Calculations on the gas-phase dissociative ionization e⁻ + Me2SO → CH3SO + CH3⁺ + 2 e⁻ (parent molecule: dimethyl sulfoxide) with CCSD(T)//ωB97X-D3(BJ) (remark: not checked against measurements) yield a thermodynamic threshold (T = 0 K) of 12.05 eV. Calculations on MoCl5 adsorbed on a full inhibitor layer of (3-aminopropyl)triethoxysilane (bound by APTES + H* → SiC7H18NO2* + C2H6O; 1.4 per nm²), less one molecule per cell, on amorphous SiO2 with 4.1 OH per nm² (1.45 nm² cell) with transition-state theory on rev-vdW-DF2//r²SCAN+rVV10 (remark: not checked against measurements; one patch of a glass that a learned potential made; the slab has a lower form; with estimated vibrations) yield an Arrhenius Ea for molecular desorption at 400 °C of 1.26 eV, a base-10 logarithm of the rate constant for desorption of the intact molecule in s⁻¹ at 250 °C of 5.8, a base-10 logarithm of the rate constant for desorption of the intact molecule in s⁻¹ at 400 °C of 8.5 and a base-10 logarithm of the rate constant for desorption of the intact molecule in s⁻¹ at 550 °C of 10.2. Calculations on the gas-phase reaction TiBr4 + SiH4 → TiHBr3 + SiH3Br with transition-state theory on ωB97M-V//PBE0-D3(BJ) (remark: not checked against measurements) yield a log10 of the effective first-order rate constant in s⁻¹ for 100 Pa of coreactant at 200 °C of -10.2, a log10 of the effective first-order rate constant in s⁻¹ for 100 Pa of coreactant at 300 °C of -7.8 and a log10 of the effective first-order rate constant in s⁻¹ for 100 Pa of coreactant at 400 °C of -6.1. With PBEsol + Boltzmann transport with a constant mean free path, we obtain for alpha-Zr (P63/mmc) (after r2SCAN structural relaxation) (remark: the same calculation in r2SCAN missed its lab check) an ordinary Hall effect (OHE) coefficient in a weak a-axis magnetic field at 295 K (negative for electrons) of -3.66 ×10⁻¹⁰ m³/C, an ordinary weak-field Hall coefficient at 295 K with the field along the c axis (negative for electron-like carriers) of 1.65 ×10⁻¹⁰ m³/C and an ordinary ⟨RH⟩ (295 K, B → 0, orientation average) of -1.89 ×10⁻¹⁰ m³/C. With harmonic transition-state theory on r²SCAN+rVV10//rev-vdW-DF2, we obtain for the reaction Mo(CH2CHCH2)Cp(CO)2* → MoCp(CO)2* + CH2CHCH2* on Mo(110) precovered with 1.7 (Cp) per nm² (periodic surface cell of 1.75 square nanometres) (remark: the same calculation in rev-vdW-DF2 missed its lab check on clean surfaces' barriers; no saddle, as the path falls straight to the products; may be too fast, as any rise to the separated fragments isn't counted) a log₁₀ of the reaction probability per gas-surface collision at 300 °C, without blocking by the layer of 0.0. Calculations on the reaction C2H5O* → C2H5* + O* at a full inhibitor layer of ethanol (bound by EtOH → C2H5O* + ½ H2; 5.7 per nm²) on bare Ru(0001) (1.57 nm² cell) with transition-state theory on optB88-vdW//r²SCAN+rVV10 (remark: r2SCAN+rVV10 missed its lab check on layers' densities and losses; the loss may only thin the layer; the product can fall back, so it assumes a further step that takes 1 s; the products may lie far above their lowest places; the reference surface relaxed to a lower form; with estimated vibrations) yield a common logarithm of the net per-site reaction rate in s⁻¹ at 150 °C, competition from other reactions ignored of -3.6, a common logarithm of the net per-site reaction rate in s⁻¹ at 250 °C, competition from other reactions ignored of -2.9, a common logarithm of the net per-site reaction rate in s⁻¹ at 350 °C, competition from other reactions ignored of -2.5 and a common logarithm of the net per-site reaction rate in s⁻¹ at 450 °C, competition from other reactions ignored of -2.2. Calculations on the mean line of the regular Si atoms inside the amorphous SiO2 in a stack of (001)Si/SiO2 structure (model no. 3) with HSE06 ΔSCF (remark: one small model of the interface; includes this model's interface dipole) yield a Si 2p BE (vs. Si VBM, calibrated to one measured line) of 103.33 eV. Calculations on a pair made of a substitutional B impurity at the Si site and a substitutional C impurity at the N site (B_Si–C_N) in beta-Si3N4 (charge +1, spin 1/2, on the N site with 3 Si at a mean 1.73 Å, about C1 symmetry, nucleus: Si with 4 N at 1.71 to 1.91 Å, 2.81 Å from the atom with the most spin) with PBEsol on HSE06 geometries (remark: the isotropic part lacks core polarization) yield a Fermi-contact hyperfine coupling a for silicon-29 of -60.8 MHz and an anisotropic part b of the silicon-29 hyperfine interaction (where A∥ = a + 2b) of -3.94 MHz. With r²SCAN+rVV10//rev-vdW-DF2, we obtain for P(CH3)3(ads) → P(CH3)2(ads) + CH3(ads) on Cu(111) (remark: the same calculation in rev-vdW-DF2 missed its lab check) an Ea from the adsorbed reactant of 1.66 eV and a TS energy vs. gas-phase reactant of -0.11 eV. Calculations on CsCl-type MgRh (Pm-3m) ((111) top surface, current in that plane and perpendicular to [10-1], single crystal with fully diffuse surfaces) with r²SCAN + a Boltzmann size-effect model (remark: not checked against measurements; its bulk resistivity comes from a calculation that missed its lab check) yield a film resistivity ρ at t = 5 nm, T = 295 K of 12.5 μΩ·cm, a film resistivity ρ at t = 10 nm, T = 295 K of 8.53 μΩ·cm and a film resistivity ρ at t = 20 nm, T = 295 K of 6.34 μΩ·cm. Calculations on monoclinic Hf0.5Zr0.5O2, space group P21/c, with Ti substituted on 6.25% of the cation sublattice (film constrained in plane to the (111) net of the polar phase, biaxially strained by +3%, own lowest-energy orientation, alloy modeled by one Hf15Zr15Ti2O64 SQS) with DFT-LDA (remark: not checked against measurements) yield an energy relative to the polar o-phase (Pca2_1) film of -50.7 meV per formula unit. With r²SCAN ΔSCF on HSE06 geometries, we obtain for a Si atom (bonded to 4 O at 1.56 to 1.72 Å; 1.5 Å into the amorphous SiO2 from the SiO2/Al2O3 interface nearest the channel's lower face) in a stack of Al2O3/SiO2 on Si(001) (remark: atoms' shifts narrowly missed their lab check; one small model of the interface; the frozen core made Si's shifts 12% too large in test molecules; includes this model's interface dipole) a Si 2p binding energy shift relative to the average inside the Si layer of 3.82 eV. With ωB97X-D3(BJ), we obtain for the gas-phase oxidative addition of NH3 to Rh(Me-amd)(CO)2 to give RhH(Me-amd)(NH2)(CO)2 (Me-amd: N,N'-dimethylacetamidinate) a Hirshfeld partial charge on the Rh atom of the first reactant of 0.22 e, a N–H bond length (reacting bond, second reactant) of 1.01 Å, a MBO(N–H) for the reacting bond in the second reactant of 1.00 and a nitrogen partial charge in reactant 2 (Hirshfeld scheme) of -0.33 e. With r2SCAN meta-GGA, we obtain for one impact of a neutral 42 eV Ar atom on graphite (0001) (incident along the normal, on a line that passes 0.70 Å from C at the top and 0.72 Å from C at the top, slab at 0 K, at the moment of the greatest force on the projectile) (remark: not checked against measurements; one trajectory, not a mean) a potential energy with respect to the substrate at rest and the projectile at infinite separation of 19.84 eV. With rev-vdW-DF2, we obtain for SiH3SiH* dissociation to SiH3* + SiH* on CoSi2(111)-Si (remark: this method missed its lab check; an earlier saddle may be higher) an Ea from the adsorbed reactant of 0.43 eV. Calculations on δ-TaN (Fm-3m) with r2SCAN meta-GGA (remark: not checked against measurements; the lattice has imaginary phonons at 295 K in one or more functionals) yield a ρλ at constant λ of 4.63 ×10⁻¹⁶ Ω m².